With GGA-PBEsol, we obtain for ordered Ba0.5Ca0.5Sb2 in Pm, no. 6 ((100)-plane biaxial strain: -2%) a longest distance from Sb to its first shell of neighbours of 3.577 Å and a strain normal to the (100) plane of 2.050 %.
Calculations on Ga2In4As3Sb3 in Amm2, no. 38 (pressure: 6 GPa) with GGA-PBEsol yield a longest distance from Sb to its first shell of neighbours of 2.985 Å and a change in volume of -9.566 %.
With PBE+D3(BJ), we obtain for ordered Sb2Se1.5Te1.5 in Pmn21, no. 31 ((010)-plane biaxial strain: -1%) a longest distance from Sb to its first shell of neighbours of 3.585 Å and a strain normal to the (010) plane of 1.038 %.
With LDA, we obtain for ordered Sb2S1.5Te1.5 in Immm, no. 71 a longest distance from Sb to its first shell of neighbours of 3.225 Å.
With GGA-PBE, we obtain for Ta3SbO10 in Pm, no. 6 (+2.25% [010] uniaxial strain) a longest distance from Sb to its first shell of neighbours of 2.161 Å and a mean transverse strain of -0.114 %.
With r²SCAN, we obtain for Sn8AuSb in C222, no. 21 (pressure: 2 GPa) a longest distance from Sb to its first shell of neighbours of 3.168 Å and a change in volume of -3.566 %.
Calculations on MgSbF5 in P21/c, no. 14 ((010)-plane biaxial strain: +1.6%) with GGA-PBE yield a longest distance from Sb to its first shell of neighbours of 2.328 Å and a strain normal to the (010) plane of -1.137 %.
Calculations on InBiSb2Te6 in Cm, no. 8 (+2% [010] uniaxial strain) with PBE+D3(BJ) yield a longest distance from Sb to its first shell of neighbours of 3.235 Å and a mean transverse strain of -0.713 %.
Calculations on AlGaIn2SbAs3 in Pmm2, no. 25 (+2% [010] uniaxial strain) with GGA-PBEsol yield a longest distance from Sb to its first shell of neighbours of 2.779 Å and a mean transverse strain of -0.547 %.
Calculations on FeSbO4 in F222, no. 22 ((100)-plane biaxial strain: +2.4%) with r²SCAN yield a longest distance from Sb to its first shell of neighbours of 2.022 Å and a strain normal to the (100) plane of -1.198 %.
With rev-vdW-DF2, we obtain for AlBSb2 in Pmma, no. 51 a longest distance from Sb to its first shell of neighbours of 2.244 Å.
Calculations on beta-Sb2Te3 in C2/m (at 2 GPa) with PBE+D3(BJ) yield a longest distance from Sb to its first shell of neighbours of 3.222 Å and a change in volume of -5.149 %.
With GGA-PBEsol, we obtain for Ge2Sb2SeTe4 in Cm, no. 8 ((010)-plane biaxial strain: -3%) a longest distance from Sb to its first shell of neighbours of 3.103 Å and a strain normal to the (010) plane of 0.331 %.
With GGA-PBE, we obtain for Ag3Sb in Pmmn, no. 59 a longest distance from Sb to its first shell of neighbours of 3.142 Å.
Calculations on Al3As2Sb in Imm2, no. 44 (+2.4% [100] uniaxial strain) with GGA-PBEsol yield a longest distance from Sb to its first shell of neighbours of 2.659 Å and a mean transverse strain of -0.635 %.
With GGA-PBE, we obtain for Li2H2SbCl in Pm, no. 6 (pressure: 5 GPa) a longest distance from Sb to its first shell of neighbours of 1.731 Å and a change in volume of -24.70 %.